DFT results

With DFT (r2SCAN), we obtain for Bi on amorphous Al2O3 (remark: a learned potential made the glass) a separated-electrode WF of 3.995 eV and an unrelaxed W$_{sep}$ of 0.157 J m⁻².
Calculations on the β-Ga0.75Al1.25O3/β-Ga0.5Al1.5O3 heterojunction, coherently strained to (001)-oriented β-Ga0.5Al1.5O3 with a dielectric-dependent hybrid + SOC (remark: this method failed a lab check: barrier for holes) yield a band offset VBM(β-Ga0.75Al1.25O3) − VBM(β-Ga0.5Al1.5O3) of 0.092 eV.
Calculations on the tetragonal CoGa$_3$(001)/orthorhombic PbZrO$_3$(001) interface with r²SCAN+rVV10 (remark: this method failed a lab check: work of separation) yield an ideal work of separation (W$_{sep}$) of 1.48 J m⁻².
With r²SCAN+rVV10, we obtain for Ag(111) bonded to rutile-structured MgF$_2$(100) a separation between the metal and substrate slabs of 2.68 angstrom.